Crystal	Symmetry	System	Theory	Remark	Hole capture barrier Eb (classical, CCD, initial charge state q = -3) [eV]
InGaZnO4 (IGZO)	P2/m	In vacancy, with its cations ordered, on the In site with 6 O neighbours at a mean 2.19 Å, net spin 1 μB at charge -2 and 0 μB at charge -3	HSE06	the carrier changes its orbital on the way; from an extrapolated curve; such barriers missed their lab check, and real ones can be far lower	0.06